Computed values

1. CrVO4-type GaPO<sub>4</sub>: r2SCAN meta-GGA bulk modulus 123 GPa
2. Zn<sub>2</sub>SiO<sub>4</sub>-III: r2SCAN meta-GGA bulk modulus 87 GPa
3. LiCa<sub>6</sub>Ni<sub>5</sub>N<sub>6</sub> (space group P2/m, No. 10): GGA-PBEsol bulk modulus 103 GPa
4. ThFe<sub>2</sub>B<sub>2</sub> (space group Cmmm, No. 65): r2SCAN meta-GGA bulk modulus 136 GPa
5. LiMn2Si4B24 (space group P1): r2SCAN meta-GGA bulk modulus 173 GPa
6. Pd<sub>3</sub>Si (space group P4<sub>2</sub>/n, No. 86): r2SCAN meta-GGA bulk modulus 186 GPa
7. LuSbO<sub>4</sub> (space group P2/c, No. 13): r2SCAN meta-GGA bulk modulus 137 GPa
8. Mn<sub>2</sub>AlSn<sub>3</sub>Si<sub>3</sub> (space group I4mm, No. 107): r2SCAN meta-GGA bulk modulus 85 GPa
9. CaFe<sub>2</sub>Ge<sub>2</sub> (space group C2/m, No. 12): r2SCAN meta-GGA bulk modulus 82 GPa
10. MnIr<sub>4</sub>Ga (space group P-3m1, No. 164): r2SCAN meta-GGA bulk modulus 274 GPa
11. Sc<sub>12</sub>Co<sub>7</sub>B<sub>16</sub> (space group P6/mmm, No. 191): r2SCAN meta-GGA bulk modulus 163 GPa
12. K<sub>2</sub>Na<sub>4</sub>PI<sub>3</sub> (space group P-3m1, No. 164): r2SCAN meta-GGA bulk modulus 14 GPa
13. Pr<sub>2</sub>Co<sub>2</sub>Al (space group Immm, No. 71): r2SCAN meta-GGA bulk modulus 70 GPa
14. SrCa2LaLuFe2Nb2As2N6S (space group I4mm): r2SCAN meta-GGA bulk modulus 97 GPa
15. Mg6Mo2O9 (space group P-1): r2SCAN+U bulk modulus 166 GPa
16. Mg2TiS4 (space group Cmmm): r2SCAN meta-GGA bulk modulus 61 GPa
17. C15 HfFe<sub>2</sub>: r2SCAN meta-GGA bulk modulus 154 GPa
18. TiMo<sub>4</sub>Fe<sub>3</sub> (space group R-3m, No. 166): GGA-PBEsol bulk modulus 236 GPa
19. Y<sub>3</sub>AcAu<sub>4</sub>Sn<sub>4</sub> (space group P-43m, No. 215): r2SCAN meta-GGA bulk modulus 82 GPa
20. La<sub>2</sub>Be<sub>2</sub>GeSi (space group P6<sub>3</sub>mc, No. 186): GGA-PBEsol bulk modulus 80 GPa
21. FeGa<sub>2</sub>Al<sub>6</sub> (space group P-62m, No. 189): r2SCAN meta-GGA bulk modulus 90 GPa
22. La2Th4O11 (space group Cm): r2SCAN meta-GGA bulk modulus 160 GPa
23. K<sub>3</sub>Ti<sub>4</sub>(CN<sub>2</sub>)<sub>8</sub> (space group P-3m1, No. 164): r2SCAN meta-GGA bulk modulus 66 GPa
24. CsFe<sub>2</sub>P<sub>4</sub> (space group I4/mmm, No. 139): r2SCAN meta-GGA bulk modulus 65 GPa
25. Sb4As2Te3 (space group P-3m1): r2SCAN+D4 bulk modulus 35 GPa
26. CoSe<sub>2</sub> (space group Pnma, No. 62): r2SCAN meta-GGA bulk modulus 95 GPa
27. Cu4SiO6 (space group I-42d): r2SCAN+U bulk modulus 134 GPa
28. CoPd<sub>2</sub>CuGe<sub>2</sub> (space group Pmn2<sub>1</sub>, No. 31): r2SCAN meta-GGA bulk modulus 167 GPa
29. LiFe(SO4)F (space group P-1): r2SCAN+U bulk modulus 72 GPa
30. V<sub>7</sub>W<sub>2</sub>Ge (space group Cmmm, No. 65): r2SCAN meta-GGA bulk modulus 215 GPa
31. Co2(CN2)N (space group P-4m2): r2SCAN meta-GGA bulk modulus 115 GPa
32. Hf3TiC4 (space group Pm-3m): r2SCAN meta-GGA bulk modulus 245 GPa